First-principles data

Rb2SrV3F12 (C2/m) was studied in r²SCAN+U, where its μ_0M_s equals 0.28 T. Within r2SCAN, NiRh5Pt4 (P4/mmm) is found to have a μ_0M_s of 0.076 T and a spin polarisation at the Fermi level of -8 %. Ca2Co2B2P4O16(OH)2·4H2O (P-1) was studied in r²SCAN+U, where its μ_0M_s equals 0.17 T. Mn4Co3Ni (I4/mmm) was studied in r2SCAN, where its μ_0M_s equals 2.13 T and its spin polarisation at the Fermi level equals 87 %. Within r²SCAN+U, ScInCrF6 (C2) is found to have a μ_0M_s of 0.29 T. PuOs2 (P63/mmc) was studied in r2SCAN, where its μ_0M_s equals 0.88 T and its spin polarisation at the Fermi level equals 27 %. Ba3Sr3PuO8 (R-3m) was studied in r2SCAN, where its μ_0M_s equals 0.16 T. NaCu3F6 (Cmmm) was studied in r²SCAN+U, where its μ_0M_s equals 0.19 T and its spin polarisation at the Fermi level equals -100 %.